DFT results

1. baddeleyite-type hafnia, tellurium dopant on an oxygen site (Te$_{\mathrm{O}}$), charge -1, spin 1/2, on the O site with 3 Hf at a mean 2.08 Å, about C1 symmetry, nucleus: Hf with 7 O at 2.04 to 2.28 Å, 3.03 Å from the atom with the most spin: DD-PBE0 on HSE06 geometries spin-up minus spin-down electron count in the atom's Voronoi cell 0.172 electrons
2. 4H-silicon carbide, chlorine-beryllium pair (Cl$_{\mathrm{C}}$–Be$_{\mathrm{Si}}$), 4H polytype, charge 0, spin 1/2, on the hexagonal site of C and the quasi-cubic site of Si, about C1 symmetry, nucleus: Cl with 3 Si at 2.21 to 2.50 Å and 1 Be at 2.23 Å, part of the defect, 2.5 Å from the atom with the most spin: r²SCAN on HSE06 geometries spin-up minus spin-down electron count in the atom's Voronoi cell 0.019 electrons